Calculated properties

According to DD-PBE0 on HSE06 geometries, F on O's site next to Ga on Mg's site in MgO (space group Fm-3m) (charge +1, spin 1/2, about C4v symmetry, nucleus: Mg with 1 F at 1.95 Å and 5 O at 1.99 to 2.10 Å, 4.49 Å from the atom with the most spin) (remark: this charge is never the stable one; the isotropic part lacks core polarization) has an isotropic hyperfine constant a(²⁵Mg) of -2.52 MHz and an anisotropic ²⁵Mg hyperfine coupling constant b (A∥ = a + 2b) of -0.21 MHz.